{"compound": "carbon nitride imide (C2HN3)", "method": "DFT-HSE06", "calculated lowest direct bandgap [eV]": 6.45, "calculated band gap with SOC [eV]": 6.10}
{"compound": "SrGe6N8", "space_group": "Imm2", "method": "DFT-HSE06", "calculated lowest direct bandgap [eV]": 4.54, "calculated band gap with SOC [eV]": 4.18}
{"compound": "NpAmO5", "space_group": "C2/c", "method": "DFT-HSE06", "calculated lowest direct bandgap [eV]": 2.09}
{"compound": "Sr2LaWO6", "space_group": "P-1", "method": "r²SCAN+U", "calculated lowest direct bandgap [eV]": 0.82, "calculated band gap with SOC [eV]": 0.64}
{"compound": "Na2PdS2", "space_group": "Immm", "method": "DFT-HSE06", "calculated lowest direct bandgap [eV]": 2.35, "calculated band gap with SOC [eV]": 1.63}
{"compound": "Sr3RhCmO6", "space_group": "R-3c", "method": "DFT-HSE06", "calculated lowest direct bandgap [eV]": 3.82, "calculated band gap with SOC [eV]": 3.64}
{"compound": "Na2LiGaAs2", "space_group": "Cmce", "method": "DFT-HSE06", "calculated lowest direct bandgap [eV]": 1.50, "calculated band gap with SOC [eV]": 1.44}
{"compound": "Rb5I4Br", "space_group": "Immm", "method": "DFT-HSE06", "calculated lowest direct bandgap [eV]": 4.91, "calculated band gap with SOC [eV]": 4.59, "calculated smallest same-k valence-to-conduction gap with SOC [eV]": 4.59}
{"compound": "C10H4N2S4", "space_group": "P2_1/c", "method": "DFT-HSE06", "calculated lowest direct bandgap [eV]": 3.05, "calculated band gap with SOC [eV]": 3.05}
{"compound": "Rb2TlBr5", "space_group": "I4mm", "method": "DFT-HSE06", "calculated lowest direct bandgap [eV]": 2.38, "calculated band gap with SOC [eV]": 2.08, "calculated smallest same-k valence-to-conduction gap with SOC [eV]": 2.25}
{"compound": "CsCuSe4", "space_group": "P2_12_12_1", "method": "DFT-HSE06", "calculated lowest direct bandgap [eV]": 2.00, "calculated band gap with SOC [eV]": 1.90}
{"compound": "MgHfO3", "space_group": "R3c", "method": "GW (G₀W₀@r²SCAN)", "calculated lowest direct bandgap [eV]": 7.69, "Z(VBM)": 0.79, "quasi-particle pole strength at the conduction band bottom": 0.84, "calculated band gap with SOC [eV]": 7.65, "calculated smallest same-k valence-to-conduction gap with SOC [eV]": 7.65}
{"compound": "Tl2PbPu3O12", "space_group": "C2", "method": "DFT-HSE06", "calculated lowest direct bandgap [eV]": 2.49}
{"compound": "Co3FeSe4", "space_group": "Cm", "method": "DFT-HSE06", "calculated lowest direct bandgap [eV]": 1.94}
{"compound": "CdSnGeAsP", "space_group": "P1", "method": "DFT-HSE06", "calculated lowest direct bandgap [eV]": 0.87, "calculated band gap with SOC [eV]": 0.00}
{"compound": "AgPbCl3", "space_group": "Cm", "method": "DFT-HSE06", "calculated lowest direct bandgap [eV]": 4.01, "calculated band gap with SOC [eV]": 3.08, "calculated smallest same-k valence-to-conduction gap with SOC [eV]": 3.19}
{"compound": "C8H11N3O4", "space_group": "P2_1", "method": "DFT-HSE06", "calculated lowest direct bandgap [eV]": 4.03, "calculated band gap with SOC [eV]": 3.93}
{"compound": "NaBaBO3", "space_group": "C2/m", "method": "GW (G₀W₀@r²SCAN)", "calculated lowest direct bandgap [eV]": 6.68, "Z(VBM)": 0.79, "quasi-particle pole strength at the conduction band bottom": 0.86, "calculated band gap with SOC [eV]": 6.68, "calculated smallest same-k valence-to-conduction gap with SOC [eV]": 6.68}
{"compound": "TbHS", "space_group": "P-6m2", "method": "DFT-HSE06", "remark": "4f levels left out", "calculated lowest direct bandgap [eV]": 3.04}
{"compound": "Ag2Al2GeS6", "space_group": "C2/m", "method": "DFT-r2SCAN", "calculated lowest direct bandgap [eV]": 1.75}
{"compound": "AgN2Br", "space_group": "Amm2", "method": "r²SCAN+rVV10", "calculated lowest direct bandgap [eV]": 2.37}
{"compound": "C16H14Cu2I2S2", "space_group": "P-1", "method": "DFT-HSE06", "calculated lowest direct bandgap [eV]": 3.74, "calculated band gap with SOC [eV]": 3.56, "calculated smallest same-k valence-to-conduction gap with SOC [eV]": 3.61}
{"compound": "SrGaWO5", "space_group": "C2/c", "method": "r²SCAN+U", "calculated lowest direct bandgap [eV]": 1.55, "calculated band gap with SOC [eV]": 1.33}
{"compound": "FeAl2O4", "space_group": "Imma", "method": "r²SCAN+U", "calculated lowest direct bandgap [eV]": 2.70}
{"compound": "C12H12Br2CdN2", "space_group": "C2/c", "method": "DFT-HSE06", "calculated lowest direct bandgap [eV]": 3.46, "calculated band gap with SOC [eV]": 3.42}
{"compound": "Ni-lizardite (Ni3Si2O5(OH)4)", "method": "DFT-HSE06", "calculated lowest direct bandgap [eV]": 4.53}
{"compound": "BaMg2P2", "space_group": "I4/mmm", "method": "DFT-HSE06", "calculated lowest direct bandgap [eV]": 1.94, "calculated band gap with SOC [eV]": 1.31}
{"compound": "Rb3Pr2TbS6", "space_group": "C2/m", "method": "DFT-HSE06", "remark": "4f levels left out", "calculated lowest direct bandgap [eV]": 3.44}
{"compound": "Rb4ZnBi2", "space_group": "R-3m", "method": "DFT-HSE06", "calculated lowest direct bandgap [eV]": 1.01, "calculated band gap with SOC [eV]": 0.52, "calculated smallest same-k valence-to-conduction gap with SOC [eV]": 0.52}
{"compound": "KRhVS3", "space_group": "P21/m", "method": "DFT-HSE06", "calculated lowest direct bandgap [eV]": 1.08}
{"compound": "Al2Ge2O7", "space_group": "C2/c", "method": "GW (G₀W₀@r²SCAN)", "calculated lowest direct bandgap [eV]": 7.01, "Z(VBM)": 0.80, "quasi-particle pole strength at the conduction band bottom": 0.85, "calculated band gap with SOC [eV]": 7.01, "calculated smallest same-k valence-to-conduction gap with SOC [eV]": 7.01}
{"compound": "Cu2ZnSnSeS3", "space_group": "P1", "method": "DFT-HSE06", "calculated lowest direct bandgap [eV]": 1.16, "calculated band gap with SOC [eV]": 1.15, "calculated smallest same-k valence-to-conduction gap with SOC [eV]": 1.15}